Within HSE06@PBE, the (100) surface of HgZn₂S₂Se (space group Imm2) (5.9 Å slab) is found to have an electron affinity of 3.76 eV.

A two-dimensional (2D) nanosheet of SbBr₃ (antimony tribromide) (space group C2/m) (number of layers: 2) was studied in SCAN, where its electron affinity equals 4.31 eV.

The (110) surface of rock-salt sodium iodide (6.8 Å slab) was studied in HSEsol, where its electron affinity equals 2.21 eV. In experiments on NaI (Fm-3m), the electron affinity is 1.5 eV.

The (11-20) surface of Ga2AsBi (space group R3m) (4.2 Å film) was studied in PBEsol, where its electron affinity equals 3.75 eV.

A two-dimensional (2D) nanosheet of GeAsSe (space group Pnna) (number of layers: 3) was studied in HSE06@PBE, where its electron affinity equals 3.77 eV.

The (101̄0) surface of wurtzite zinc selenide (10.5 Å slab) was studied in PBE, where its electron affinity equals 4.04 eV. When ZnSe (F-43m) is measured, the electron affinity is 4.09 eV (300 K).

The (112̄0) surface of CuPt-ordered InGaSb₂ (11.4 Å slab) was studied in HSE06, where its electron affinity equals 3.88 eV.

The (112̄0) surface of CaFCl (space group P6₃/mmc) (7.8 Å slab) was studied in HSE06@PBE, where its electron affinity equals 1.44 eV.